ZnFeCo₂ (No. 123) | PET-OMat-S (machine-learned potential) | enthalpy of formation: 0.0 eV per atom
Zn₂CdSSe₂ (No. 8), +2% axial strain in the [100] direction | DD-r2SCANH | calculated min. direct gap: 2.449 eV
AlAgMg₂ (No. 194), lattice fixed to that of Mg₂PdAl | HSE | calculated bandgap: 0.0 eV
Sr3Ga2O6 (I4/mmm) | r²SCAN | enthalpy of formation: -2.7 eV per atom
InCr₂B₂ (No. 65), +4.5% strain along the [010] axis, no transverse cell relaxation | r²SCAN | mean nearest-neighbour distance: 2.122 Å | shortest In nearest-neighbour distance: 2.771 Å | first-shell In bond distance (max.): 2.975 Å
Zr2AuGa (Pmm2) | GGA-PBEsol | density of states within about 0.2 eV of the Fermi energy: 0.702 states/eV per atom | Fermi velocity averaged over the Fermi surface: 3.276 10⁵ m/s | directionally averaged bare plasma frequency: 3.656 eV | direction-averaged ρλ: 15.26 10⁻¹⁶ Ω m²
InZnAsSe (No. 160), (0001)-plane biaxial strain: -0.5% | TM | strain-induced change in total energy: 0.418 meV atom⁻¹ | mean in-plane normal stress in the tension-positive convention: -0.583 GPa
Ga₂NP (No. 160), (0001)-plane biaxial strain: -3% | HSE | strain-induced change in total energy: 21.29 meV atom⁻¹ | mean in-plane normal stress in the tension-positive convention: -7.890 GPa
Ba₂S₃ (No. 36) | r²SCAN | maximum zone-centre vibrational frequency of the computational cell: 431.7 1/cm
2H-SnS2 (P-3m1), +1.6% biaxial strain in the (10-10) plane | HSE06+D3 | softest optical mode frequency at q = 0 (negative if unstable): 199.8 1/cm
yttrium monoaluminate (No. 11) | GGA-PBEsol (remark: doubtful) | hole effective mass m_h* harmonically averaged over directions: 1.951 mₑ
Al₃GaN₂P₂ (No. 6) | evGW@r2SCAN | calculated bandgap: 2.1 eV
PbFCl-type lanthanum fluoride sulfide | r²SCAN (remark: without LO-TO splitting) | maximum zone-center phonon frequency (no LO-TO splitting): 340 1/cm
GaInZn₄O₇ (No. 194), (0001)-plane biaxial strain: +2.4% | HSE | calculated min. direct gap: 2.721 eV
Zn₂SeTe (No. 115) | PET-OMAD-S (machine-learned potential) | ΔE (vs. P3m1 phase): -8.56 meV atom⁻¹
BaSrTa2N2Se4 (I4mm) | DFT-LDA (remark: doubtful: it includes the strain energy of another functional's geometry) | enthalpy of formation: -1.1 eV per atom